compound & case & theory & remark & energy relative to the bulk rutile (P42/mnm) phase and free H2O at 0 K [meV per cation] & energy of the crystal that it was cut from relative to the bulk rutile (P42/mnm) phase [meV per cation] \\
\hline
brookite TiO$_{2}$(100) (Pbca, free-standing slab, 6 cation layers) & indexing cell 9.2 Å × 5.4 Å × 5.1 Å, H$_{2}$O uptake of 3 per 28 Å² per side & LDA on r²SCAN+rVV10 geometries & not checked against measurements; these methods wrongly put other TiO2 phases below rutile & -355.3 & -31.7 \\